Q: What does HSE give for LiMoS2 (space group P-1)?
A: The theoretical band gap Eg is 1.62 eV.

Task: estimate the r2SCAN+rVV10 result for the Sr2MgCu2(1 1 2) surface (space group Immm).
Answer: E_surf 0.70 J/m^2

Q: What does r²SCAN give for the CaSn3O4(10-13) surface (space group P-62c) (remark: perhaps lowered by a distortion)?
A: The E_surf is 0.41 J/m^2.

Task: estimate the r²SCAN result for inverse trirutile Mn2TeO6 (space group P42/mnm).
Answer: maximum local magnetic moment 3.32 Bohr magnetons, magnetisation μ0M 0.00 T and E(lowest non-FM order) − E(FM) -39 meV per magnetic atom

Q: What does the study of a defect (r2SCAN+rVV10, against HSE06's band edges) give for Sb on S's site in cinnabar (HgS) (space group P3221)?
A: The ΔEf of the defect at midgap under optimal growth conditions for its formation is 1.08 eV.

Task: estimate the r²SCAN result for ordered Mg0.25Cd0.75Se (space group P-43m).
Answer: ion-clamped dielectric constant (r²SCAN) 5.74

Q: What does r²SCAN give for the MoIr2(0 1 0) surface (space group Pnma)?
A: The WF is 5.08 eV.

Q: What does HSE06+TS (on r2SCAN+rVV10's structures) give for AlGeTe (space group R-3m) (scheme: MBD-FI, parts: layers)?
A: The HSE06+TS exfoliation energy is 18.9 meV/Å^2.

Task: estimate the r2SCANh result for stannite Cu2CdSnS4 (elements: metals).
Answer: minimum site-exchange energy of two unlike atoms 0.30 eV

Q: What does r²SCAN give for FeSn3 (space group Cmce)?
A: The theoretical band gap Eg is 0.00 eV.

Q: What does r2SCAN+rVV10 give for the Tl2CN2(0 3 -2) surface (space group P-1)?
A: The E_surf is 0.25 J/m^2.

Q: What does r2SCAN+rVV10 give for Ag7Sn (space group Fm-3m)?
A: The elongation of the Wulff shape is 1, the Wulff shape flatness is 1, the area fraction of the dominant facet family in the Wulff shape is 47 %, the area-weighted mean surface energy from the Wulff construction is 1.117 J/m^2, the nanoparticle formation energy (size 5 nm) is 0.156 eV per atom and the Wadell sphericity of the Wulff polyhedron is 0.95.

Q: What does HSE give for MoSb2O6 (space group P-1)?
A: The theoretical band gap Eg is 2.40 eV.

Task: estimate the HSE result for Ag3SbS4 (space group I-42m).
Answer: theoretical smallest direct gap 1.16 eV and theoretical band gap in the presence of spin-orbit coupling 1.14 eV

Task: estimate the r²SCAN result for Zr4GaN2 (space group Cmcm).
Answer: bulk modulus 176 GPa

Task: estimate the r²SCAN result for Ca3Os4Ge4 (space group I-43m).
Answer: net spin moment 0.00 μB per atom

Task: estimate the GGA-PBEsol result for Sc5Bi4Te (space group I4/m).
Answer: net spin moment 0.00 μB per atom

Task: estimate the r2SCAN+U result for the melilite-type Ba2MnGe2O7(2 0 1) surface.
Answer: E_surf 0.87 J/m^2

In the lab, AgInS2 (chalcopyrite, I-42d) shows a refractive index of 2.5.
Task: estimate the an independent-particle absorption spectrum (r2SCAN, shifted to HSE06's gap) result for AgInS2 (space group Pna21) (gap: HSE06, wavelength: 589, thickness: 500).
Answer: theoretical absorption onset relative to the band gap 0.07 eV, real refractive index (589 nm) 2.65 and birefringence value (Δn) at λ = 589 nm 0.076

Task: estimate the r²SCAN result for Rh2B (space group R3m) (spin polarization neglected).
Answer: density 10.43 g cm⁻³, cohesive energy 5.94 eV per atom and total DOS at the Fermi energy 0.771 per eV per atom

Q: What does r2SCAN+rVV10 give for Ag3BiSe4 (space group C2/m)?
A: The volume per atom is 22.7 Å^3/atom.

Task: estimate the GGA-PBEsol result for the (0001) surface of BaNi3Si2 (space group P63/mmc) (no spin).
Answer: E_surf 0.96 J/m^2

Q: What does r²SCAN give for TiCuGa2 (space group P4/mmm)?
A: The volume per atom is 14.2 Å^3/atom.

Task: estimate the r²SCAN result for the point defect C_i in BaCu10P4 (space group C2/m).
Answer: single-atom carbon binding energy in the host -2.52 eV, lattice volume expansion due to a single carbon interstitial 14.6 Å3 and difference in total cell magnetic moment (with minus without one interstitial C atom) 0.00 Bohr magnetons